Calculated properties

La2InGa3Al4 (Amm2), +1.6% [001] uniaxial strain | SevenNet-l3i5 (machine-learned potential) | minimum optical phonon frequency ω_min at the Γ point (imaginary modes negative): 42.90 1/cm
germanium disulfide (I-42d), pressurized to 4 GPa | DFT (PBEsol) | minimum optical phonon frequency ω_min at the Γ point (imaginary modes negative): 101.5 1/cm | average κ_L at room temperature: 4.575 W/m-K | κ_L (⊥ c, 300 K): 3.547 W/m-K | lattice contribution to the c-axis thermal conductivity at room temperature: 6.630 W/m-K | isotropic average of the lattice thermal conductivity tensor at room temperature in the absence of isotopic disorder: 4.720 W/m-K
CsRbLi2Zn2O4 (C222), +2% uniaxial strain along [001] | r²SCAN+D3(BJ)-ATM | minimum optical phonon frequency ω_min at the Γ point (imaginary modes negative): 49.58 1/cm | mean clamped-ion dielectric constant: 3.429 | orientationally averaged refractive index in the long-wavelength limit: 1.852
Zr3FeRh2 (P4/mmm) | SevenNet-0 (machine-learned potential) (remark: doubtful: it relaxed to a cell whose proportions differ from the given one's by over 8%) | minimum optical phonon frequency ω_min at the Γ point (imaginary modes negative): 56.61 1/cm
Ba2Ga3Si (P6/mmm), (11-20)-plane biaxial strain: -2% | PET-OMat-S (machine-learned potential) | minimum optical phonon frequency ω_min at the Γ point (imaginary modes negative): 62.82 1/cm
Rb5HBr3F (Cm) | DFT (r2SCAN) | minimum optical phonon frequency ω_min at the Γ point (imaginary modes negative): 30.38 1/cm | mean clamped-ion dielectric constant: 2.406 | orientationally averaged refractive index in the long-wavelength limit: 1.551
GaAl2As3 (Pmn21) | DFT (PBEsol) | minimum optical phonon frequency ω_min at the Γ point (imaginary modes negative): 59.01 1/cm
TaNb3Ni2 (Amm2) | hybrid DFT (HSE06) | minimum optical phonon frequency ω_min at the Γ point (imaginary modes negative): 116.9 1/cm